Calculated properties

formula & space group & case & theory & remark & result \\
\hline
CuAl$_{2}$ (copper dialuminide) & I4/mcm, no. 140 & freestanding 1.1-nm-thick (100)-oriented thin film, 11-layer slab, Al-terminated on both sides, outermost Al–Al interlayer spacing 1.09 Å before relaxation, ordered Cl adlayer on the top surface at 3.5 atoms/nm² & DFT (r2SCAN) & partly reconstructed from the ideal cut & density of states at the Fermi energy per conductor atom 0.342 states/(eV atom) \\
MoSi$_{2}$ (molybdenum disilicide) & I4/mmm, no. 139 & freestanding 2.94-nm-thick (110)-oriented thin film, 13-atomic-layer slab, ordered O adsorption on the top side at a coverage of 5.6 × 10¹⁴ atoms/cm² & DFT (r2SCAN) & - & density of states at the Fermi energy per conductor atom 0.163 states/(eV atom) \\
Ti (titanium) & P6$_{3}$/mmc, no. 194 & isolated [2-1-10] nanowire with a diameter of 0.87 nm, made, 10 atoms per period & PBEsol on rescaled r2SCAN geometries & functionals differ widely on its moments & DOS at E$_{F}$ 1.41 states/(eV atom) \\
Al$_{3}$Ru$_{2}$ & I4/mmm, no. 139 & isolated [100] nanowire with a diameter of 0.75 nm, made, modeled as a periodic Al$_{6}$Ru$_{4}$ cell of 10 atoms & PBEsol on rescaled r2SCAN geometries & functionals differ widely on its moments & DOS at E$_{F}$ 0.848 states/(eV atom) \\
NiAl (nickel monoaluminide) & Pm-3m, no. 221 & random distribution of Ag on the Al sublattice, 6.1 defects per 100 lattice sites, i.e. 12% of the Al sublattice & r2SCAN on PBEsol geometries & - & DOS at E$_{F}$ 0.45 states/(eV atom) \\
ZrSi$_{2}$ (zirconium disilicide) & Cmcm, no. 63 & freestanding 1.73-nm-thick (010)-oriented thin film, atomic layers: 11, termination: Si on Zr (both surfaces), as-cut outer layer spacing: 2.14 Å & DFT (r2SCAN) & - & DOS at E$_{F}$ 0.438 states/(eV atom) \\
PtAl2 & Fm-3m & free-standing 1.08 nm thick (100) film, 7 atomic layers, both faces Al-terminated & PBEsol + non-self-consistent spin-orbit coupling on rescaled r2SCAN geometries & - & DOS at E$_{F}$ 0.374 states/(eV atom) \\
HfN (hafnium mononitride) & Fm-3m, no. 225 & freestanding 0.65-nm-thick (111)-oriented thin film, 5-layer slab, Hf-terminated on both sides & DFT (r2SCAN) & magnetic here, unlike the bulk, perhaps spuriously & DOS at E$_{F}$ 0.521 states/(eV atom) \\
AlSc & Pm-3m, no. 221 & freestanding 3.1-nm-thick (110)-oriented thin film, number of atomic layers N = 13 & PBEsol on rescaled r2SCAN geometries & - & DOS at E$_{F}$ 0.461 states/(eV atom) \\
MoP (molybdenum phosphide) & P-6m2, no. 187 & freestanding 3.02-nm-thick (0001)-oriented thin film, 19 atomic planes, Mo termination on each side, ordered F adsorption on the top surface at 5.5 atoms nm⁻² & DFT (r2SCAN) & - & density of states at the Fermi energy per conductor atom 0.533 states/(eV atom) \\
Ta$_{36}$Al$_{24}$C$_{40}$ as a non-crystalline solid & - & formed by rapid cooling of the melt & DFT-PBEsol & some light atoms bonded to each other; a learned potential made the glass & density of states at the Fermi energy N(E$_{F}$) 0.34 states/(eV atom) \\
Al$_{3}$Sc (scandium trialuminide) & Pm-3m, no. 221 & freestanding 1.3-nm-thick (110)-oriented thin film, 9 atomic planes, Al termination on each side, ordered F adsorption on the top surface at 4.2 atoms nm⁻² & PBEsol on rescaled r2SCAN geometries & - & density of states at the Fermi energy per conductor atom 0.430 states/(eV atom) \\